{"formula": "PdCo₂Pt₅Ni₂", "sg": "P2/m", "case": "[100] axis strained uniaxially by -2%", "xc": "HSE", "calculated bandgap [eV]": 0.0}
{"formula": "Ru₃Cu₂Si₅", "sg": "R3̄m", "xc": "PET-OMat-S (machine-learned potential)", "frequency of the lowest Γ-point optical mode (negative values denote imaginary frequencies) [cm⁻¹]": -70.27}
{"formula": "GaIn₂B₂P₄N", "sg": "Imm2", "xc": "mTASK", "remark": "doubtful: so small a gap may close between the k-points", "calculated bandgap [eV]": 0.1}
{"formula": "YCO", "sg": "C2/m", "xc": "MACE-MPA-0 (machine-learned potential)", "average volume per atom [Å^3/atom]": 15}
{"formula": "Ni₂AuCuIn₈", "sg": "P422", "xc": "rVV10", "remark": "doubtful: it includes the strain energy of another functional's geometry", "E_form [eV atom⁻¹]": -0.1}
{"formula": "Pt₂SiGe₂", "sg": "R3m", "xc": "GGA-PBEsol", "density of states N(E) averaged over approximately EF ± 0.2 eV [states/eV per atom]": 0.449}
{"formula": "PtFe₅", "sg": "C2/m", "case": "FM state", "xc": "GGA-PBEsol", "E_form [eV atom⁻¹]": 0.0}
{"formula": "Lu₃RuGa₂Zn₃", "sg": "P6̄2m", "xc": "PET-OMat-S (machine-learned potential)", "isotropic shear modulus μ (Hill approximation) [GPa]": 33.68, "modulus of elasticity (Hill average) [GPa]": 88.69, "elastic stiffness constant C11 [GPa]": 112.0, "elastic stiffness constant C12 [GPa]": 57.44, "elastic stiffness constant C13 [GPa]": 68.22, "elastic stiffness constant C33 [GPa]": 115.0}
{"formula": "Ag₅Cu", "sg": "P4/mmm", "xc": "AM05", "elastic stiffness constant C33 [GPa]": 130.3, "elastic stiffness constant C44 [GPa]": 58.02, "Poisson's ratio νH in the Hill approximation": 0.382, "longitudinal acoustic velocity (polycrystalline average) [km/s]": 3.904, "S-wave velocity of the polycrystalline material [km/s]": 1.707, "Debye characteristic temperature from elastic data [K]": 228.2}
{"formula": "Ca3MgC6", "sg": "Pm", "xc": "rSCAN", "calculated lowest direct band-gap energy E_dir [eV]": 2.026}
{"formula": "C₄H₉P₇", "sg": "P2₁/m", "xc": "revPBE0", "calculated bandgap [eV]": 2.8}
{"formula": "Ba₃NiN₂O", "sg": "P4/mmm", "xc": "SevenNet-l3i5 (machine-learned potential)", "bulk elastic modulus [GPa]": 57}
{"formula": "LaZnNb₂O₇Cl", "sg": "P4/mmm", "xc": "GGA-PBEsol", "calculated bandgap [eV]": 1.5}
{"formula": "TiRh7", "sg": "Fm-3m", "xc": "WC", "calculated bandgap [eV]": 0.0}
{"formula": "geikielite (MgTiO₃)", "case": "R3̄-type order, 25% pairs of dissimilar atoms", "xc": "PBE0", "calculated bandgap [eV]": 6.1, "lab value": "MgTiO3 (geikielite, R-3): band gap = 3.7 eV"}
{"formula": "ordered Al₀.₂₅Ga₀.₇₅SnS", "sg": "Pm", "case": "under 3 GPa pressure", "xc": "HSEsol", "remark": "doubtful: the cells may differ in a second way, such as a distortion that only some of them made, so their differences needn't come from the stated change", "density of states N(E) averaged over approximately EF ± 0.4 eV [states/eV per atom]": 0.221}
{"formula": "ZrSn₂S₆", "sg": "P3̄1m", "case": "P3̄1m-type order, 67% pairs of dissimilar atoms", "xc": "r2SCAN+D3(BJ)", "average volume per atom [Å^3/atom]": 23}
{"formula": "NaRhS2", "sg": "P-3m1", "xc": "LDA", "frequency of the lowest Γ-point optical mode (negative values denote imaginary frequencies) [cm⁻¹]": 132.3}
{"formula": "Si2GeC3", "sg": "Cm", "xc": "PET-MAD-S 1.6 (machine-learned potential)", "average volume per atom [Å^3/atom]": 11}
{"formula": "ordered Zn₀.₇₅Hg₀.₂₅S₀.₇₅Se₀.₂₅", "sg": "Amm2", "xc": "HSE", "effective mass of electrons [m₀]": 0.15}
{"formula": "Ag₈Ni", "sg": "I4/mmm", "case": "+3% isotropic strain within the (001) plane", "xc": "r²SCAN", "average volume per atom [Å^3/atom]": 17}
{"formula": "Al2B2P3Sb", "sg": "R3m", "xc": "r²SCAN", "a [Å]": 3.668, "unit-cell edge length c [Å]": 36.57, "calculated density [g/cm^3]": 3.393, "average distance from each atom to its closest neighbor [Å]": 2.125}
{"formula": "Sc4ZrAg", "sg": "P4/mmm", "case": "+2.4% biaxial strain in the (001) plane", "xc": "HSE", "calculated bandgap [eV]": 0.0}
{"formula": "Co₃Sn₂Sb", "sg": "P4/mmm", "xc": "HSE", "remark": "doubtful", "density of states N(E) averaged over approximately EF ± 0.2 eV [states/eV per atom]": 0.280}
{"formula": "Hf3SSe3Te2", "sg": "Cm", "xc": "HSE", "remark": "doubtful: it includes the strain energy of another functional's geometry", "E_form [eV atom⁻¹]": -1.4}
{"formula": "MgPbZn₂Te₄", "sg": "Amm2", "xc": "GGA-PBEsol", "E_form [eV atom⁻¹]": -0.4}
{"formula": "Pt₃Rh₃Al₂", "sg": "Pmmm", "xc": "GGA-PBEsol", "Debye characteristic temperature from elastic data [K]": 390.0}
{"formula": "Bi₄As₂O₃", "sg": "P3̄m1", "xc": "HSE06+D3", "average volume per atom [Å^3/atom]": 21}
{"formula": "Zn2SnGeAs4", "sg": "Ama2", "xc": "GGA-PBEsol", "average volume per atom [Å^3/atom]": 24}
{"formula": "MnFeCo3Ni3", "sg": "Cccm", "case": "+2% biaxial strain in the (001) plane, other dimensions held", "xc": "MACE-MPA-0 (machine-learned potential)", "total energy per atom referenced to zero strain [meV atom⁻¹]": 10.54, "average in-plane normal stress (+ tensile, − compressive) [GPa]": 7.139}
{"formula": "TaMo₂Se₂Te₄", "sg": "P3m1", "xc": "r2SCAN+rVV10", "average volume per atom [Å^3/atom]": 25}
{"formula": "Hf₂OsPdP₂", "sg": "P4̄m2", "xc": "GGA-PBEsol", "bulk elastic modulus [GPa]": 174}